Formula & Space group & Theory & ΔH$_f$ [eV/atom] \\
\hline
K2Be3SiAs4 & C222 & r²SCAN & -0.5 \\
Ga2 Pd2 Sc1 Y1 & P-3m1 & r²SCAN & -0.9 \\
Ag5 In1 Sn2 & I4/mmm & r²SCAN & 0.1 \\
Ag1 Mg1 Sc2 & P4mm & r²SCAN & -0.1 \\